First-principles data

| crystal | space group | system | functional | site-averaged isomer shift δIS (CaSnO3 or SnO2 reference) [mm/s] |
|---|---|---|---|---|
| BaIrSn5 | P4/mmm | 119Sn Mössbauer spectrum | r²SCAN | 2.39 |
| Sn4ZnAg3Sr2 | #115 | 119Sn Mössbauer spectrum | r²SCAN | 2.04 |
| Sn6Rh6Sr | #71 | 119Sn Mössbauer spectrum | r²SCAN | 1.77 |
| SnCo | #12 | 119Sn Mössbauer spectrum | r²SCAN | 1.72 |
| In3Sn4 | I4/mmm | 119Sn Mössbauer spectrum | r²SCAN | 2.91 |
| Sn2MnSe3 | #62 | 119Sn Mössbauer spectrum | r2SCAN+rVV10 | 3.63 |
| Sn2RuLa2 | #12 | 119Sn Mössbauer spectrum | r²SCAN | 1.86 |
| Sn6Mn6Hf | #191 | 119Sn Mössbauer spectrum | r²SCAN | 1.83 |
| Sn4In3Ba2 | #64 | 119Sn Mössbauer spectrum | r²SCAN | 2.38 |
| MgCoSn2V3P6O24 | #1 | 119Sn Mössbauer spectrum | r²SCAN | 3.93 |
| TiSn2V3P6O24 | #1 | 119Sn Mössbauer spectrum | r²SCAN | 3.77 |
| Sn4Au2La3 | #12 | 119Sn Mössbauer spectrum | r²SCAN | 1.86 |
| Mn3Sn2VP6O24 | #146 | 119Sn Mössbauer spectrum | r²SCAN | 2.26 |
| Sn6Ru3Ba | #63 | 119Sn Mössbauer spectrum | r²SCAN | 2.01 |
| Sn4CuNi3Y2 | #115 | 119Sn Mössbauer spectrum | r²SCAN | 1.62 |
| Sn5Sr4Si2 | #10 | 119Sn Mössbauer spectrum | r²SCAN | 2.27 |
| Sn5Rh3Ba2 | #72 | 119Sn Mössbauer spectrum | r²SCAN | 1.98 |
| Sn3Pt4NiBa2 | #115 | 119Sn Mössbauer spectrum | r²SCAN | 1.78 |
| Sn4BaTe5 | #71 | 119Sn Mössbauer spectrum | r2SCAN+rVV10 | 3.60 |
| Sr2GaSn2 | C2/m | 119Sn Mössbauer spectrum | r²SCAN | 2.07 |
| Sr2PdAg3Sn4 | P-4m2 | 119Sn Mössbauer spectrum | r²SCAN | 2.03 |
| Sn2CuPd | #11 | 119Sn Mössbauer spectrum | r²SCAN | 2.20 |
| La10Sn4N3 | I4/mmm | 119Sn Mössbauer spectrum | r²SCAN | 1.81 |
| Ca3Rh2Sn7 | Cmmm | 119Sn Mössbauer spectrum | r²SCAN | 2.12 |